{"formula": "monoclinic ZnCaAs", "sg": "No. 12", "xc": "r2SCAN+SOC", "remark": "The undoped crystal's own electrons and holes change the coefficient by 10 μV/K or more up to 10¹⁸ per cm³ at 600 K and up to 10¹⁹ at 900 K, and the second set's often at heavier doping and lower temperature too. Those values hang on the gap, and on giving electrons and holes the same relaxation time. r2SCAN usually makes a gap too narrow. HSE06 gives these bands a gap of 0.77 eV", "undoped electrical conductivity normalised by relaxation time τ (third principal axis, 300 K) [×10¹⁸ per Ω m s]": 5.1e-06, "undoped electrical conductivity normalised by relaxation time τ (third principal axis, 600 K) [×10¹⁸ per Ω m s]": 0.0061, "undoped electrical conductivity normalised by relaxation time τ (third principal axis, 900 K) [×10¹⁸ per Ω m s]": 0.10}
{"formula": "tetragonal Ni4Hf3Sb4", "sg": "No. 121", "xc": "r2SCAN+SOC", "remark": "The undoped crystal's own electrons and holes change the coefficient by 10 μV/K or more up to 10¹⁸ per cm³ at 600 K and up to 10¹⁹ at 900 K, and the second set's often at heavier doping and lower temperature too. Those values, of which some even have their sign reversed, hang on the gap, and on giving electrons and holes the same relaxation time. HSE06 gives these bands a gap of 0.84 eV", "σ/τ (undoped, 600 K) [×10¹⁸ per Ω m s]": 0.0098, "σ/τ (undoped, 900 K) [×10¹⁸ per Ω m s]": 0.21}
{"formula": "orthorhombic HgGeSe", "sg": "No. 31", "xc": "HSE06+SOC", "intrinsic σ/τ along c at 300 K [×10¹⁸ per Ω m s]": 0.00058, "intrinsic σ/τ along c at 600 K [×10¹⁸ per Ω m s]": 0.11, "intrinsic σ/τ along c at 900 K [×10¹⁸ per Ω m s]": 0.83}
{"formula": "monoclinic Ba6Ge2NF", "sg": "No. 14", "xc": "r2SCAN+SOC", "remark": "The undoped crystal's own electrons and holes change the coefficient by 10 μV/K or more up to 10¹⁸ per cm³ at 600 K and up to 10¹⁹ at 900 K, and the second set's often at heavier doping and lower temperature too. Those values hang on the gap, and on giving electrons and holes the same relaxation time. r2SCAN usually makes a gap too narrow. HSE06 gives these bands a gap of 0.78 eV", "undoped electrical conductivity normalised by relaxation time τ (third principal axis, 300 K) [×10¹⁸ per Ω m s]": 1.3e-05, "undoped electrical conductivity normalised by relaxation time τ (third principal axis, 600 K) [×10¹⁸ per Ω m s]": 0.016, "undoped electrical conductivity normalised by relaxation time τ (third principal axis, 900 K) [×10¹⁸ per Ω m s]": 0.22}
{"formula": "CuScSeS", "sg": "C2/m", "xc": "r2SCAN+SOC", "remark": "The undoped crystal's own electrons and holes change the coefficient by 10 μV/K or more up to 10¹⁸ per cm³ at 900 K, and the second set's often at heavier doping and lower temperature too. Those values hang on the gap, and on giving electrons and holes the same relaxation time. r2SCAN usually makes a gap too narrow. HSE06 gives these bands a gap of 1.63 eV", "σ/τ (undoped, 600 K) [×10¹⁸ per Ω m s]": 0.00060, "σ/τ (undoped, 900 K) [×10¹⁸ per Ω m s]": 0.026}
{"formula": "orthorhombic PrAsS", "sg": "No. 62", "xc": "HSE06", "ratio of a-axis electrical conductivity to relaxation time at 300 K without doping [×10¹⁸ per Ω m s]": 0.063, "ratio of a-axis electrical conductivity to relaxation time at 600 K without doping [×10¹⁸ per Ω m s]": 0.19, "ratio of a-axis electrical conductivity to relaxation time at 900 K without doping [×10¹⁸ per Ω m s]": 0.38, "σ_bb/τ at zero doping and T = 300 K [×10¹⁸ per Ω m s]": 4.4, "σ_bb/τ at zero doping and T = 600 K [×10¹⁸ per Ω m s]": 14, "σ_bb/τ at zero doping and T = 900 K [×10¹⁸ per Ω m s]": 25}
{"formula": "tetragonal AlNi2Zr2Sb", "sg": "No. 122", "xc": "HSE06+SOC", "ratio of a-axis electrical conductivity to relaxation time at 600 K without doping [×10¹⁸ per Ω m s]": 0.016, "ratio of a-axis electrical conductivity to relaxation time at 900 K without doping [×10¹⁸ per Ω m s]": 0.32, "intrinsic σ/τ along c at 600 K [×10¹⁸ per Ω m s]": 0.011, "intrinsic σ/τ along c at 900 K [×10¹⁸ per Ω m s]": 0.24}
{"formula": "orthorhombic ordered In2Se0.5S2.5", "sg": "No. 59", "xc": "r2SCAN+SOC", "remark": "The undoped crystal's own electrons and holes change the coefficient by 10 μV/K or more up to 10¹⁹ per cm³ at 900 K, and the second set's often at heavier doping and lower temperature too. Those values hang on the gap, and on giving electrons and holes the same relaxation time. r2SCAN usually makes a gap too narrow. HSE06 gives these bands a gap of 1.27 eV", "ratio of a-axis electrical conductivity to relaxation time at 600 K without doping [×10¹⁸ per Ω m s]": 0.0019, "ratio of a-axis electrical conductivity to relaxation time at 900 K without doping [×10¹⁸ per Ω m s]": 0.052, "σ_bb/τ at zero doping and T = 600 K [×10¹⁸ per Ω m s]": 0.0026, "σ_bb/τ at zero doping and T = 900 K [×10¹⁸ per Ω m s]": 0.066, "intrinsic σ/τ along c at 600 K [×10¹⁸ per Ω m s]": 0.0021, "intrinsic σ/τ along c at 900 K [×10¹⁸ per Ω m s]": 0.056}
{"formula": "orthorhombic CuLa4LiO8", "sg": "No. 65", "xc": "r2SCAN+SOC", "remark": "The undoped crystal's own electrons and holes change the coefficient by 10 μV/K or more up to 10¹⁹ per cm³ at 900 K, and the second set's often at heavier doping and lower temperature too. Those values hang on the gap, and on giving electrons and holes the same relaxation time. r2SCAN usually makes a gap too narrow. HSE06 gives these bands a gap of 2.64 eV", "ratio of a-axis electrical conductivity to relaxation time at 600 K without doping [×10¹⁸ per Ω m s]": 0.00020, "ratio of a-axis electrical conductivity to relaxation time at 900 K without doping [×10¹⁸ per Ω m s]": 0.012, "σ_bb/τ at zero doping and T = 600 K [×10¹⁸ per Ω m s]": 0.00029, "σ_bb/τ at zero doping and T = 900 K [×10¹⁸ per Ω m s]": 0.014, "intrinsic σ/τ along c at 600 K [×10¹⁸ per Ω m s]": 0.00020, "intrinsic σ/τ along c at 900 K [×10¹⁸ per Ω m s]": 0.012}
{"formula": "Sr3GaP3", "sg": "Cmce", "xc": "r2SCAN+SOC", "remark": "The undoped crystal's own electrons and holes change the coefficient by 10 μV/K or more up to 10¹⁸ per cm³ at 900 K, and the second set's often at heavier doping and lower temperature too. Those values hang on the gap, and on giving electrons and holes the same relaxation time. r2SCAN usually makes a gap too narrow. HSE06 gives these bands a gap of 1.37 eV", "σ/τ (undoped, 600 K) [×10¹⁸ per Ω m s]": 0.00024, "σ/τ (undoped, 900 K) [×10¹⁸ per Ω m s]": 0.012}
{"formula": "MgHg3Te4", "sg": "P-43m", "xc": "HSE06+SOC", "σ/τ (undoped, 300 K) [×10¹⁸ per Ω m s]": 0.00012, "σ/τ (undoped, 600 K) [×10¹⁸ per Ω m s]": 0.031, "σ/τ (undoped, 900 K) [×10¹⁸ per Ω m s]": 0.24}
{"formula": "tetragonal Cu2La2O2TeSe", "sg": "No. 99", "xc": "r2SCAN+SOC", "ratio of a-axis electrical conductivity to relaxation time at 900 K without doping [×10¹⁸ per Ω m s]": 0.00077, "intrinsic σ/τ along c at 900 K [×10¹⁸ per Ω m s]": 9.5e-05}
{"formula": "tetragonal InPt2Hf2Sb", "sg": "No. 122", "xc": "HSE06+SOC", "σ/τ (undoped, 600 K) [×10¹⁸ per Ω m s]": 0.00020, "σ/τ (undoped, 900 K) [×10¹⁸ per Ω m s]": 0.013}
{"formula": "orthorhombic Sr3P4", "sg": "No. 43", "xc": "r2SCAN+SOC", "remark": "The undoped crystal's own electrons and holes change the coefficient by 10 μV/K or more up to 10¹⁸ per cm³ at 900 K, and the second set's often at heavier doping and lower temperature too. Those values hang on the gap, and on giving electrons and holes the same relaxation time. r2SCAN usually makes a gap too narrow. HSE06 gives these bands a gap of 1.49 eV", "ratio of a-axis electrical conductivity to relaxation time at 600 K without doping [×10¹⁸ per Ω m s]": 0.00035, "ratio of a-axis electrical conductivity to relaxation time at 900 K without doping [×10¹⁸ per Ω m s]": 0.017, "σ_bb/τ at zero doping and T = 600 K [×10¹⁸ per Ω m s]": 0.00027, "σ_bb/τ at zero doping and T = 900 K [×10¹⁸ per Ω m s]": 0.018, "intrinsic σ/τ along c at 600 K [×10¹⁸ per Ω m s]": 0.00023, "intrinsic σ/τ along c at 900 K [×10¹⁸ per Ω m s]": 0.016}
{"formula": "DyCuSn", "sg": "P63mc", "xc": "r2SCAN+SOC", "remark": "The undoped crystal's own electrons and holes change the coefficient by 10 μV/K or more up to 10²⁰ per cm³ at 300 K, up to 10²⁰ at 600 K and up to 10²¹ at 900 K, and the second set's often at heavier doping and lower temperature too. Those values, of which some even have their sign reversed, hang on the overlap, and on giving electrons and holes the same relaxation time. r2SCAN can close a real gap. In the DFT code and without spin-orbit coupling, HSE06 gives these bands no gap", "ratio of a-axis electrical conductivity to relaxation time at 300 K without doping [×10¹⁸ per Ω m s]": 100, "ratio of a-axis electrical conductivity to relaxation time at 600 K without doping [×10¹⁸ per Ω m s]": 100, "ratio of a-axis electrical conductivity to relaxation time at 900 K without doping [×10¹⁸ per Ω m s]": 100, "intrinsic σ/τ along c at 300 K [×10¹⁸ per Ω m s]": 36, "intrinsic σ/τ along c at 600 K [×10¹⁸ per Ω m s]": 37, "intrinsic σ/τ along c at 900 K [×10¹⁸ per Ω m s]": 39}
{"formula": "rhombohedral gallium sesquisulfide (Ga2S3)", "sg": "No. 166", "xc": "r2SCAN+SOC", "remark": "The undoped crystal's own electrons and holes change the coefficient by 10 μV/K or more up to 10¹⁹ per cm³ at 600 K and up to 10²⁰ at 900 K, and the second set's often at heavier doping and lower temperature too. Those values, of which some even have their sign reversed, hang on the gap, and on giving electrons and holes the same relaxation time. r2SCAN usually makes a gap too narrow. HSE06 gives these bands a gap of 1.01 eV", "σ/τ (undoped, 300 K) [×10¹⁸ per Ω m s]": 0.00031, "σ/τ (undoped, 600 K) [×10¹⁸ per Ω m s]": 0.12, "σ/τ (undoped, 900 K) [×10¹⁸ per Ω m s]": 1.1}